Computed values

trigonal LiBaYBr<sub>6</sub> (P-31c, No. 163) by HSE06 => computed least direct gap 5.63 eV, computed band gap with spin-orbit coupling 5.45 eV, computed least direct gap with spin-orbit coupling 5.57 eV
monoclinic FrRbSnO<sub>3</sub> (C2/c, No. 15) by HSE06 => computed least direct gap 3.48 eV, computed band gap with spin-orbit coupling 3.38 eV, computed least direct gap with spin-orbit coupling 3.42 eV
triclinic C<sub>11</sub>H<sub>12</sub>ClO<sub>4</sub>P (P-1, No. 2) by r2SCAN+rVV10 => computed least direct gap 2.72 eV
tetragonal Gd<sub>2</sub>Cu<sub>2</sub>O<sub>2</sub>TeSe (P4mm, No. 99) by r²SCAN => computed least direct gap 1.47 eV, computed band gap with spin-orbit coupling 1.32 eV
monoclinic UHf<sub>2</sub>S<sub>6</sub> (C2/m, No. 12) by HSE06 => computed least direct gap 1.77 eV
monoclinic SrY<sub>2</sub>F<sub>8</sub> (C2/m, No. 12) by HSE06 => computed least direct gap 9.47 eV, computed band gap with spin-orbit coupling 9.41 eV
Rb2PdI3Br (Amm2) by r2SCAN+rVV10 => computed least direct gap 1.13 eV, computed band gap with spin-orbit coupling 1.00 eV
triclinic K<sub>4</sub>V<sub>2</sub>O<sub>3</sub>(SO<sub>4</sub>)<sub>4</sub> (P-1, No. 2) by r²SCAN => computed least direct gap 2.18 eV